First-principles data

Crystal, Symmetry, Theory, Result
ordered MoS1.25Se0.5Te0.25, "Pm, monoclinic", SCAN+rVV10, computed E_gap 1.0 eV
La2Ru2GeSi, P4mm, MACE-MPA-0 (machine-learned potential), volume 22 Å³/atom